Relaxed structures from a DFT study of an adlayer of CoCp on Co/Si-terminated CoSi2(110)

They can include metastable forms and reference structures, such as a clean host or a free molecule. Learned potentials proposed many of the starting structures, and made any amorphous part.

A slab (C10Co42H10Si80), relaxed in rev-vdW-DF2 with the first 72 atoms held:
142
Lattice="13.1029 0 0 -4.3676 12.3535 0 0 0 27.5" pbc="T T F"
Co 0 0 6
Co 6.551 0 6
Si 2.184 0.772 6
Si 8.735 0.772 6
Si 0 2.316 6
Si 6.551 2.316 6
Co 2.184 3.088 6
Co 8.735 3.088 6
Si 4.368 3.861 6
Si 10.919 3.861 6
Si 2.184 5.405 6
Si 8.735 5.405 6
Co -2.184 6.177 6
Co 4.368 6.177 6
Si 0 6.949 6
Si 6.551 6.949 6
Si -2.184 8.493 6
Si 4.368 8.493 6
Co 0 9.265 6
Co 6.552 9.265 6
Si 2.184 10.037 6
Si 8.735 10.037 6
Si 0 11.581 6
Si 6.551 11.581 6
Co 3.276 0 7.891
Co 9.827 0 7.891
Si 5.46 0.772 7.891
Si 12.011 0.772 7.891
Si 3.276 2.316 7.891
Si 9.827 2.316 7.891
Co -1.092 3.088 7.891
Co 5.459 3.088 7.891
Si 1.092 3.861 7.891
Si 7.643 3.861 7.891
Si -1.092 5.405 7.891
Si 5.46 5.405 7.891
Co 1.092 6.177 7.891
Co 7.643 6.177 7.891
Si 3.276 6.949 7.891
Si 9.827 6.949 7.891
Si 1.092 8.493 7.891
Si 7.643 8.493 7.891
Co -3.276 9.265 7.891
Co 3.276 9.265 7.891
Si -1.092 10.037 7.891
Si 5.46 10.037 7.891
Si -3.276 11.581 7.891
Si 3.276 11.581 7.891
Co 0 0 9.783
Co 6.551 0 9.783
Si 2.184 0.772 9.783
Si 8.735 0.772 9.783
Si 0 2.316 9.783
Si 6.551 2.316 9.783
Co 2.184 3.088 9.783
Co 8.735 3.088 9.783
Si 4.368 3.861 9.783
Si 10.919 3.861 9.783
Si 2.184 5.405 9.783
Si 8.735 5.405 9.783
Co -2.184 6.177 9.783
Co 4.368 6.177 9.783
Si 0 6.949 9.783
Si 6.551 6.949 9.783
Si -2.184 8.493 9.783
Si 4.368 8.493 9.783
Co 0 9.265 9.783
Co 6.552 9.265 9.783
Si 2.184 10.037 9.783
Si 8.735 10.037 9.783
Si 0 11.581 9.783
Si 6.551 11.581 9.783
Co 12.002 3.095 11.647
Co 7.653 6.17 11.645
Co 3.266 9.272 11.647
Co -1.083 12.347 11.645
Si 5.478 0.766 11.696
Si 12.036 0.769 11.691
Si 3.249 2.319 11.692
Si 9.809 2.324 11.695
Co 5.443 3.1 11.67
Si 1.103 3.838 11.691
Si 7.655 3.846 11.695
Si -1.105 5.419 11.695
Si 5.449 5.428 11.692
Co 1.108 6.165 11.674
Si 3.301 6.947 11.691
Si 9.845 6.943 11.695
Si 1.074 8.5 11.694
Si 7.617 8.495 11.692
Co 9.811 9.277 11.67
Si -1.08 10.023 11.695
Si 5.47 10.015 11.691
Si -3.287 11.605 11.692
Si 3.263 11.596 11.695
Co 5.476 12.342 11.674
Si 2.158 0.79 13.502
Si 8.723 0.781 13.539
Si 0.029 2.296 13.497
Si 6.559 2.311 13.544
Si 10.918 3.861 13.518
Si 8.734 5.406 13.518
Si -0.012 6.958 13.539
Si 6.526 6.967 13.502
Si -2.176 8.487 13.544
Si 4.395 8.474 13.498
Si 2.182 10.039 13.517
Si -0.003 11.583 13.519
Co 0.003 0.004 13.582
Co 6.551 0.001 13.58
Co 2.181 3.084 13.582
Co 8.735 3.088 13.581
Si 4.46 3.798 13.572
Si 2.101 5.465 13.573
Co -2.184 6.177 13.58
Co 4.371 6.182 13.581
Co -0.001 9.265 13.58
Co 6.547 9.26 13.581
Si 8.824 9.972 13.572
Si 6.466 11.639 13.573
Co 3.284 4.629 15.221
Co 7.649 10.803 15.221
H 5.595 4.671 16.846
H 8.362 8.603 16.846
H 12.734 0.635 16.884
H 4.041 2.448 16.851
H 1.449 3.24 16.883
C 3.687 3.475 16.883
C 2.319 3.891 16.893
C 4.509 4.653 16.88
C 2.294 5.323 16.901
C 3.648 5.793 16.889
H 1.402 5.945 16.892
H 3.961 6.834 16.875
H 5.784 9.445 16.876
C 8.025 9.636 16.881
C 6.666 10.079 16.89
H -3.145 10.796 16.852
C 8.871 10.796 16.883
C 6.671 11.512 16.902
C 8.033 11.954 16.894
H 5.792 12.153 16.894

A slab (C10Co42H10Si80), relaxed in rev-vdW-DF2 with the first 72 atoms held:
142
Lattice="13.1029 0 0 -4.3676 12.3535 0 0 0 27.5" pbc="T T F"
Co 0 0 6
Co 6.551 0 6
Si 2.184 0.772 6
Si 8.735 0.772 6
Si 0 2.316 6
Si 6.551 2.316 6
Co 2.184 3.088 6
Co 8.735 3.088 6
Si 4.368 3.861 6
Si 10.919 3.861 6
Si 2.184 5.405 6
Si 8.735 5.405 6
Co -2.184 6.177 6
Co 4.368 6.177 6
Si 0 6.949 6
Si 6.551 6.949 6
Si -2.184 8.493 6
Si 4.368 8.493 6
Co 0 9.265 6
Co 6.552 9.265 6
Si 2.184 10.037 6
Si 8.735 10.037 6
Si 0 11.581 6
Si 6.551 11.581 6
Co 3.276 0 7.891
Co 9.827 0 7.891
Si 5.46 0.772 7.891
Si 12.011 0.772 7.891
Si 3.276 2.316 7.891
Si 9.827 2.316 7.891
Co -1.092 3.088 7.891
Co 5.459 3.088 7.891
Si 1.092 3.861 7.891
Si 7.643 3.861 7.891
Si -1.092 5.405 7.891
Si 5.46 5.405 7.891
Co 1.092 6.177 7.891
Co 7.643 6.177 7.891
Si 3.276 6.949 7.891
Si 9.827 6.949 7.891
Si 1.092 8.493 7.891
Si 7.643 8.493 7.891
Co -3.276 9.265 7.891
Co 3.276 9.265 7.891
Si -1.092 10.037 7.891
Si 5.46 10.037 7.891
Si -3.276 11.581 7.891
Si 3.276 11.581 7.891
Co 0 0 9.783
Co 6.551 0 9.783
Si 2.184 0.772 9.783
Si 8.735 0.772 9.783
Si 0 2.316 9.783
Si 6.551 2.316 9.783
Co 2.184 3.088 9.783
Co 8.735 3.088 9.783
Si 4.368 3.861 9.783
Si 10.919 3.861 9.783
Si 2.184 5.405 9.783
Si 8.735 5.405 9.783
Co -2.184 6.177 9.783
Co 4.368 6.177 9.783
Si 0 6.949 9.783
Si 6.551 6.949 9.783
Si -2.184 8.493 9.783
Si 4.368 8.493 9.783
Co 0 9.265 9.783
Co 6.552 9.265 9.783
Si 2.184 10.037 9.783
Si 8.735 10.037 9.783
Si 0 11.581 9.783
Si 6.551 11.581 9.783
Co 9.818 0.007 11.646
Co 5.47 3.082 11.646
Co 1.083 6.184 11.646
Co -3.266 9.259 11.646
Co 3.259 0.011 11.671
Si 12.022 0.748 11.692
Si 5.472 0.757 11.695
Si 3.265 2.339 11.691
Si 9.815 2.331 11.695
Co -1.076 3.077 11.672
Si 1.118 3.858 11.691
Si 7.662 3.853 11.695
Si -1.11 5.412 11.695
Si 5.434 5.407 11.691
Co 7.627 6.188 11.671
Si 3.287 6.925 11.691
Si 9.839 6.934 11.695
Si 1.079 8.508 11.695
Si 7.633 8.516 11.692
Co 3.292 9.253 11.672
Si -1.074 10.03 11.695
Si 5.486 10.035 11.692
Si -3.301 11.584 11.692
Si 3.258 11.588 11.695
Si 8.736 0.771 13.518
Si 6.551 2.316 13.517
Si 4.34 3.879 13.499
Si 10.908 3.868 13.54
Si 2.211 5.385 13.499
Si 8.744 5.397 13.543
Si 0.001 6.948 13.519
Si -2.184 8.493 13.517
Si 2.173 10.044 13.541
Si 8.709 10.055 13.5
Si 0.009 11.574 13.543
Si 6.578 11.562 13.5
Co 6.552 -0.001 13.581
Si 2.273 0.709 13.574
Si -0.085 2.377 13.571
Co 2.188 3.093 13.579
Co 8.736 3.088 13.58
Co -2.184 6.176 13.581
Co 4.365 6.172 13.583
Si 6.642 6.888 13.574
Si 4.283 8.556 13.57
Co 0 9.265 13.58
Co 6.555 9.269 13.581
Co 8.733 12.348 13.584
Co 1.096 1.546 15.221
Co 5.456 7.716 15.22
H 2.43 3.466 16.841
C 1.137 0.354 16.905
H 12.039 0.813 16.895
H 3.32 0.908 16.858
C -0.037 1.168 16.904
C 2.279 1.223 16.885
C 0.379 2.542 16.885
C 1.809 2.574 16.869
H -0.279 3.407 16.858
H 5.511 5.425 16.878
C 5.484 6.512 16.895
H 3.283 6.974 16.872
H 7.667 7.064 16.869
C 4.311 7.328 16.891
C 6.627 7.38 16.89
C 4.728 8.701 16.885
C 6.159 8.732 16.88
H 4.071 9.568 16.859
H 6.781 9.623 16.862
H -3.202 11.621 16.896

A slab (C15Co43H15Si80), relaxed in rev-vdW-DF2 with the first 72 atoms held:
153
Lattice="13.1029 0 0 -4.3676 12.3535 0 0 0 27.5" pbc="T T F"
Co 0 0 6
Co 6.551 0 6
Si 2.184 0.772 6
Si 8.735 0.772 6
Si 0 2.316 6
Si 6.551 2.316 6
Co 2.184 3.088 6
Co 8.735 3.088 6
Si 4.368 3.861 6
Si 10.919 3.861 6
Si 2.184 5.405 6
Si 8.735 5.405 6
Co -2.184 6.177 6
Co 4.368 6.177 6
Si 0 6.949 6
Si 6.551 6.949 6
Si -2.184 8.493 6
Si 4.368 8.493 6
Co 0 9.265 6
Co 6.552 9.265 6
Si 2.184 10.037 6
Si 8.735 10.037 6
Si 0 11.581 6
Si 6.551 11.581 6
Co 3.276 0 7.891
Co 9.827 0 7.891
Si 5.46 0.772 7.891
Si 12.011 0.772 7.891
Si 3.276 2.316 7.891
Si 9.827 2.316 7.891
Co -1.092 3.088 7.891
Co 5.459 3.088 7.891
Si 1.092 3.861 7.891
Si 7.643 3.861 7.891
Si -1.092 5.405 7.891
Si 5.46 5.405 7.891
Co 1.092 6.177 7.891
Co 7.643 6.177 7.891
Si 3.276 6.949 7.891
Si 9.827 6.949 7.891
Si 1.092 8.493 7.891
Si 7.643 8.493 7.891
Co -3.276 9.265 7.891
Co 3.276 9.265 7.891
Si -1.092 10.037 7.891
Si 5.46 10.037 7.891
Si -3.276 11.581 7.891
Si 3.276 11.581 7.891
Co 0 0 9.783
Co 6.551 0 9.783
Si 2.184 0.772 9.783
Si 8.735 0.772 9.783
Si 0 2.316 9.783
Si 6.551 2.316 9.783
Co 2.184 3.088 9.783
Co 8.735 3.088 9.783
Si 4.368 3.861 9.783
Si 10.919 3.861 9.783
Si 2.184 5.405 9.783
Si 8.735 5.405 9.783
Co -2.184 6.177 9.783
Co 4.368 6.177 9.783
Si 0 6.949 9.783
Si 6.551 6.949 9.783
Si -2.184 8.493 9.783
Si 4.368 8.493 9.783
Co 0 9.265 9.783
Co 6.552 9.265 9.783
Si 2.184 10.037 9.783
Si 8.735 10.037 9.783
Si 0 11.581 9.783
Si 6.551 11.581 9.783
Co 9.823 0.004 11.629
Co 5.464 3.086 11.629
Co 3.259 0.016 11.671
Si 12.021 0.745 11.692
Si 5.476 0.764 11.698
Si 3.266 2.343 11.692
Si 9.81 2.326 11.699
Co -1.077 3.072 11.673
Si 7.658 3.848 11.698
Si 1.119 3.856 11.689
Si -1.124 5.402 11.691
Si 5.431 5.405 11.691
Co 1.068 6.195 11.678
Co 7.623 6.186 11.671
Si 3.289 6.925 11.69
Si 9.836 6.918 11.691
Si 1.084 8.525 11.69
Si 7.63 8.519 11.689
Co -3.25 9.248 11.68
Co 3.296 9.255 11.673
Si -1.06 10.04 11.69
Si 5.487 10.037 11.693
Si -3.304 11.585 11.689
Si 3.262 11.595 11.699
Si 8.763 0.754 13.521
Si 6.522 2.338 13.521
Si 4.361 3.863 13.509
Si 10.889 3.862 13.533
Si 2.232 5.367 13.51
Si 8.746 5.378 13.533
Si 0.078 6.887 13.547
Si 2.174 10.069 13.533
Si 8.684 10.071 13.511
Si 0.031 11.583 13.532
Si 6.559 11.574 13.505
Co 6.567 0.025 13.588
Si 2.264 0.701 13.563
Si -0.073 2.386 13.561
Co 2.196 3.087 13.586
Co 8.719 3.068 13.588
Co 4.37 6.163 13.585
Co 10.902 6.154 13.591
Si 6.643 6.902 13.556
Si -2.268 8.546 13.553
Si 4.275 8.543 13.567
Co 0.017 9.291 13.587
Co 6.546 9.276 13.585
Co 8.722 12.352 13.585
Co 1.09 1.533 15.217
Co -1.075 7.733 15.202
Co 5.461 7.707 15.217
H 5.731 5.412 16.846
H 0.102 5.745 16.845
H 7.734 7.232 16.836
H 1.192 8.229 16.818
H -0.823 10.03 16.845
C 1.247 0.328 16.884
H 12.111 0.544 16.864
C -0.009 1.008 16.885
H 3.357 1.121 16.86
C 2.288 1.317 16.886
C 0.254 2.418 16.891
C 1.673 2.608 16.887
H -0.5 3.202 16.872
H 2.194 3.562 16.875
H 10.509 6.014 16.887
C 5.61 6.492 16.878
C -0.447 6.684 16.873
C -1.871 6.826 16.886
H 3.379 6.754 16.883
C 4.37 7.202 16.895
C 6.671 7.458 16.874
C 0.131 7.996 16.858
C -2.173 8.225 16.892
C 4.663 8.606 16.901
H 9.935 8.665 16.887
C 6.086 8.763 16.883
C -0.935 8.949 16.868
H 3.935 9.414 16.892
H 6.622 9.709 16.869
H -2.979 11.604 16.857

A slab (C15Co43H15Si80), relaxed in rev-vdW-DF2 with the first 72 atoms held:
153
Lattice="13.1029 0 0 -4.3676 12.3535 0 0 0 27.5" pbc="T T F"
Co 0 0 6
Co 6.551 0 6
Si 2.184 0.772 6
Si 8.735 0.772 6
Si 0 2.316 6
Si 6.551 2.316 6
Co 2.184 3.088 6
Co 8.735 3.088 6
Si 4.368 3.861 6
Si 10.919 3.861 6
Si 2.184 5.405 6
Si 8.735 5.405 6
Co -2.184 6.177 6
Co 4.368 6.177 6
Si 0 6.949 6
Si 6.551 6.949 6
Si -2.184 8.493 6
Si 4.368 8.493 6
Co 0 9.265 6
Co 6.552 9.265 6
Si 2.184 10.037 6
Si 8.735 10.037 6
Si 0 11.581 6
Si 6.551 11.581 6
Co 3.276 0 7.891
Co 9.827 0 7.891
Si 5.46 0.772 7.891
Si 12.011 0.772 7.891
Si 3.276 2.316 7.891
Si 9.827 2.316 7.891
Co -1.092 3.088 7.891
Co 5.459 3.088 7.891
Si 1.092 3.861 7.891
Si 7.643 3.861 7.891
Si -1.092 5.405 7.891
Si 5.46 5.405 7.891
Co 1.092 6.177 7.891
Co 7.643 6.177 7.891
Si 3.276 6.949 7.891
Si 9.827 6.949 7.891
Si 1.092 8.493 7.891
Si 7.643 8.493 7.891
Co -3.276 9.265 7.891
Co 3.276 9.265 7.891
Si -1.092 10.037 7.891
Si 5.46 10.037 7.891
Si -3.276 11.581 7.891
Si 3.276 11.581 7.891
Co 0 0 9.783
Co 6.551 0 9.783
Si 2.184 0.772 9.783
Si 8.735 0.772 9.783
Si 0 2.316 9.783
Si 6.551 2.316 9.783
Co 2.184 3.088 9.783
Co 8.735 3.088 9.783
Si 4.368 3.861 9.783
Si 10.919 3.861 9.783
Si 2.184 5.405 9.783
Si 8.735 5.405 9.783
Co -2.184 6.177 9.783
Co 4.368 6.177 9.783
Si 0 6.949 9.783
Si 6.551 6.949 9.783
Si -2.184 8.493 9.783
Si 4.368 8.493 9.783
Co 0 9.265 9.783
Co 6.552 9.265 9.783
Si 2.184 10.037 9.783
Si 8.735 10.037 9.783
Si 0 11.581 9.783
Si 6.551 11.581 9.783
Co 5.455 3.092 11.629
Co 1.096 6.174 11.629
Si 5.487 0.771 11.693
Si 12.043 0.775 11.69
Si 3.261 2.329 11.699
Si 9.799 2.32 11.69
Co 11.995 3.104 11.67
Si 7.653 3.834 11.692
Si 1.109 3.852 11.698
Si -1.102 5.431 11.692
Si 5.442 5.415 11.699
Co 7.659 6.16 11.673
Si 3.291 6.936 11.699
Si 9.855 6.945 11.69
Si 1.062 8.493 11.692
Si 7.61 8.49 11.691
Co 3.255 9.274 11.671
Co 9.803 9.284 11.678
Si -1.078 10.012 11.69
Si 5.468 10.006 11.691
Si -3.284 11.614 11.69
Si 3.263 11.607 11.689
Co -1.072 12.343 11.673
Co 5.486 12.336 11.68
Si 2.172 0.803 13.532
Si 8.684 0.806 13.511
Si 0.032 2.318 13.532
Si 6.558 2.31 13.505
Si 4.396 3.842 13.52
Si 2.156 5.426 13.52
Si -0.007 6.952 13.509
Si 6.521 6.951 13.534
Si -2.135 8.456 13.509
Si 4.377 8.466 13.533
Si 8.815 9.976 13.548
Co 0.017 0.026 13.588
Co 6.546 0.01 13.585
Co 2.2 3.113 13.589
Co 8.722 3.087 13.585
Si 10.999 3.787 13.562
Si 8.662 5.474 13.563
Co -2.172 6.176 13.585
Co 4.352 6.156 13.59
Co 6.534 9.242 13.59
Co 0.003 9.252 13.586
Si 2.278 9.989 13.559
Si -0.091 11.63 13.566
Si 6.469 11.635 13.553
Co 9.829 4.622 15.217
Co 1.096 10.796 15.217
Co 7.659 10.816 15.202
H 1.56 8.533 16.847
H 8.658 8.735 16.842
H 3.397 10.523 16.839
H -3.146 11.115 16.822
H 3.79 0.009 16.891
H 6.442 0.537 16.871
H 12.47 0.729 16.851
H 10.287 2.366 16.857
C 10.07 3.432 16.886
H 7.82 3.495 16.871
C 8.77 4.024 16.888
H -0.982 4.367 16.856
C 11.041 4.489 16.884
C 8.935 5.448 16.893
C 10.338 5.735 16.886
H 8.128 6.178 16.875
H -2.31 6.722 16.873
H 5.996 9.232 16.882
C 1.345 9.599 16.88
H -0.9 9.665 16.884
C 8.192 9.716 16.871
C 6.785 9.979 16.884
C 0.048 10.197 16.894
C 2.318 10.654 16.876
C 8.88 10.975 16.861
C 6.605 11.4 16.893
C 0.218 11.621 16.901
C 1.622 11.902 16.885
H 5.651 11.923 16.888
C 7.899 12.015 16.871

A slab (C15Co43H15Si80), relaxed in rev-vdW-DF2 with the first 72 atoms held:
153
Lattice="13.1029 0 0 -4.3676 12.3535 0 0 0 27.5" pbc="T T F"
Co 0 0 6
Co 6.551 0 6
Si 2.184 0.772 6
Si 8.735 0.772 6
Si 0 2.316 6
Si 6.551 2.316 6
Co 2.184 3.088 6
Co 8.735 3.088 6
Si 4.368 3.861 6
Si 10.919 3.861 6
Si 2.184 5.405 6
Si 8.735 5.405 6
Co -2.184 6.177 6
Co 4.368 6.177 6
Si 0 6.949 6
Si 6.551 6.949 6
Si -2.184 8.493 6
Si 4.368 8.493 6
Co 0 9.265 6
Co 6.552 9.265 6
Si 2.184 10.037 6
Si 8.735 10.037 6
Si 0 11.581 6
Si 6.551 11.581 6
Co 3.276 0 7.891
Co 9.827 0 7.891
Si 5.46 0.772 7.891
Si 12.011 0.772 7.891
Si 3.276 2.316 7.891
Si 9.827 2.316 7.891
Co -1.092 3.088 7.891
Co 5.459 3.088 7.891
Si 1.092 3.861 7.891
Si 7.643 3.861 7.891
Si -1.092 5.405 7.891
Si 5.46 5.405 7.891
Co 1.092 6.177 7.891
Co 7.643 6.177 7.891
Si 3.276 6.949 7.891
Si 9.827 6.949 7.891
Si 1.092 8.493 7.891
Si 7.643 8.493 7.891
Co -3.276 9.265 7.891
Co 3.276 9.265 7.891
Si -1.092 10.037 7.891
Si 5.46 10.037 7.891
Si -3.276 11.581 7.891
Si 3.276 11.581 7.891
Co 0 0 9.783
Co 6.551 0 9.783
Si 2.184 0.772 9.783
Si 8.735 0.772 9.783
Si 0 2.316 9.783
Si 6.551 2.316 9.783
Co 2.184 3.088 9.783
Co 8.735 3.088 9.783
Si 4.368 3.861 9.783
Si 10.919 3.861 9.783
Si 2.184 5.405 9.783
Si 8.735 5.405 9.783
Co -2.184 6.177 9.783
Co 4.368 6.177 9.783
Si 0 6.949 9.783
Si 6.551 6.949 9.783
Si -2.184 8.493 9.783
Si 4.368 8.493 9.783
Co 0 9.265 9.783
Co 6.552 9.265 9.783
Si 2.184 10.037 9.783
Si 8.735 10.037 9.783
Si 0 11.581 9.783
Si 6.551 11.581 9.783
Co 5.455 3.091 11.63
Co 1.096 6.173 11.629
Si 5.488 0.772 11.691
Si 12.043 0.774 11.691
Si 3.261 2.329 11.698
Si 9.799 2.32 11.689
Co 11.996 3.104 11.672
Si 7.653 3.835 11.692
Si 1.109 3.851 11.698
Si -1.101 5.432 11.692
Si 5.443 5.414 11.698
Co 7.661 6.161 11.673
Si 3.29 6.936 11.698
Si 9.856 6.945 11.69
Si 1.064 8.494 11.693
Si 7.611 8.49 11.69
Co 3.255 9.277 11.673
Co 9.802 9.282 11.679
Si -1.079 10.012 11.69
Si 5.467 10.006 11.69
Si -3.284 11.613 11.691
Si 3.262 11.607 11.689
Co -1.071 12.344 11.672
Co 5.484 12.335 11.679
Si 2.172 0.798 13.532
Si 8.686 0.81 13.509
Si 0.03 2.314 13.531
Si 6.559 2.314 13.508
Si 4.394 3.841 13.519
Si 2.157 5.422 13.52
Si 6.52 6.949 13.532
Si -0.005 6.956 13.507
Si -2.133 8.461 13.512
Si 4.378 8.463 13.532
Si 8.819 9.986 13.549
Co 0.015 0.023 13.591
Co 6.548 0.014 13.585
Co 2.199 3.108 13.589
Co 8.723 3.09 13.586
Si 10.992 3.794 13.555
Si 8.656 5.479 13.57
Co -2.17 6.179 13.587
Co 4.352 6.154 13.588
Co 6.533 9.241 13.587
Co 0.005 9.255 13.588
Si 2.274 9.985 13.564
Si -0.094 11.626 13.561
Si 6.472 11.645 13.552
Co 9.836 4.635 15.218
Co 1.101 10.827 15.218
Co 7.632 10.793 15.203
H 5.399 0.786 16.846
H 11.382 2.891 16.837
H 7.62 8.476 16.829
H 5.439 10.069 16.841
H 0.256 0.292 16.883
H 10.648 0.295 16.874
H 8.68 2.621 16.86
C 9.231 3.558 16.88
C 10.656 3.701 16.874
C 8.659 4.869 16.902
H 7.596 5.1 16.889
C 10.966 5.101 16.884
H -1.139 5.533 16.859
C 9.732 5.822 16.904
H 9.627 6.905 16.893
H -0.204 8.929 16.887
H 2.499 9.005 16.881
C 7.627 9.563 16.862
C 0.408 9.827 16.894
C 1.838 9.868 16.897
H -3.281 10.064 16.856
C 6.473 10.406 16.869
C 8.789 10.404 16.878
C -0.07 11.176 16.887
C 2.244 11.245 16.886
H -1.111 11.489 16.861
H 3.268 11.61 16.861
C 6.919 11.768 16.887
C 8.351 11.767 16.884
C 1.066 12.053 16.878

A slab (C15Co43H15Si80), relaxed in rev-vdW-DF2 with the first 72 atoms held:
153
Lattice="13.1029 0 0 -4.3676 12.3535 0 0 0 27.5" pbc="T T F"
Co 0 0 6
Co 6.551 0 6
Si 2.184 0.772 6
Si 8.735 0.772 6
Si 0 2.316 6
Si 6.551 2.316 6
Co 2.184 3.088 6
Co 8.735 3.088 6
Si 4.368 3.861 6
Si 10.919 3.861 6
Si 2.184 5.405 6
Si 8.735 5.405 6
Co -2.184 6.177 6
Co 4.368 6.177 6
Si 0 6.949 6
Si 6.551 6.949 6
Si -2.184 8.493 6
Si 4.368 8.493 6
Co 0 9.265 6
Co 6.552 9.265 6
Si 2.184 10.037 6
Si 8.735 10.037 6
Si 0 11.581 6
Si 6.551 11.581 6
Co 3.276 0 7.891
Co 9.827 0 7.891
Si 5.46 0.772 7.891
Si 12.011 0.772 7.891
Si 3.276 2.316 7.891
Si 9.827 2.316 7.891
Co -1.092 3.088 7.891
Co 5.459 3.088 7.891
Si 1.092 3.861 7.891
Si 7.643 3.861 7.891
Si -1.092 5.405 7.891
Si 5.46 5.405 7.891
Co 1.092 6.177 7.891
Co 7.643 6.177 7.891
Si 3.276 6.949 7.891
Si 9.827 6.949 7.891
Si 1.092 8.493 7.891
Si 7.643 8.493 7.891
Co -3.276 9.265 7.891
Co 3.276 9.265 7.891
Si -1.092 10.037 7.891
Si 5.46 10.037 7.891
Si -3.276 11.581 7.891
Si 3.276 11.581 7.891
Co 0 0 9.783
Co 6.551 0 9.783
Si 2.184 0.772 9.783
Si 8.735 0.772 9.783
Si 0 2.316 9.783
Si 6.551 2.316 9.783
Co 2.184 3.088 9.783
Co 8.735 3.088 9.783
Si 4.368 3.861 9.783
Si 10.919 3.861 9.783
Si 2.184 5.405 9.783
Si 8.735 5.405 9.783
Co -2.184 6.177 9.783
Co 4.368 6.177 9.783
Si 0 6.949 9.783
Si 6.551 6.949 9.783
Si -2.184 8.493 9.783
Si 4.368 8.493 9.783
Co 0 9.265 9.783
Co 6.552 9.265 9.783
Si 2.184 10.037 9.783
Si 8.735 10.037 9.783
Si 0 11.581 9.783
Si 6.551 11.581 9.783
Co 9.823 0.002 11.643
Co 5.463 3.085 11.643
Co 1.09 6.179 11.641
Co -3.272 9.264 11.641
Co 3.262 0.01 11.657
Si 12.029 0.748 11.693
Si 5.473 0.76 11.692
Si 3.267 2.344 11.689
Si 9.801 2.322 11.694
Co -1.085 3.084 11.729
Si 7.657 3.837 11.694
Si 1.121 3.851 11.694
Si -1.105 5.427 11.691
Si 5.431 5.413 11.693
Co 7.634 6.184 11.73
Si 3.284 6.92 11.688
Si 9.853 6.945 11.691
Si 1.078 8.504 11.69
Si 7.625 8.518 11.695
Co 3.289 9.256 11.659
Si -1.076 10.029 11.691
Si 5.49 10.039 11.689
Si -3.304 11.58 11.688
Si 3.261 11.591 11.691
Si 2.274 0.711 13.533
Si 8.727 0.785 13.501
Si 6.567 2.313 13.5
Si 4.346 3.884 13.49
Si 2.204 5.377 13.489
Si -0.011 6.956 13.498
Si -2.173 8.483 13.497
Si 4.289 8.55 13.518
Si 8.704 10.047 13.489
Si 2.168 10.05 13.518
Si 0.014 11.574 13.524
Si 6.584 11.569 13.49
Si -0.03 2.338 13.601
Co 2.199 3.086 13.59
Co 8.726 3.072 13.589
Si 10.971 3.821 13.577
Si 8.687 5.436 13.557
Co -2.167 6.197 13.578
Co 4.352 6.173 13.585
Si 6.579 6.929 13.611
Co 0.006 9.273 13.577
Co 6.546 9.278 13.591
Co -4.363 12.337 13.584
Co 2.181 12.348 13.578
Co 1.168 1.473 15.245
Co 9.834 4.663 15.245
Co 5.352 7.78 15.25
H 3.005 8.751 16.518
H -1.529 11.979 16.606
C 3.997 8.347 16.71
H 5.289 10.19 16.733
C 2.116 0.424 16.758
H 3.406 2.268 16.785
H 3.63 6.131 16.804
H -1.937 6.633 16.806
H 8.468 6.601 16.763
C 5.206 9.109 16.825
H 8.89 11.678 16.809
C 0.698 0.265 16.859
C 2.416 1.823 16.853
H 7.649 4.007 16.902
H -1.074 4.081 16.933
C 8.677 4.362 16.92
C 10.991 4.396 16.937
C 9.108 5.73 16.853
C 10.537 5.748 16.86
C 4.328 6.963 16.856
C 0.122 1.562 17.026
C 1.185 2.527 17.02
H 9.848 2.45 17.005
C 9.843 3.537 16.971
H 12.163 1.771 17.121
H 1.083 3.605 17.111
C 5.736 6.869 17.073
C 6.281 8.197 17.051
H 6.291 5.947 17.218
H 7.326 8.471 17.176
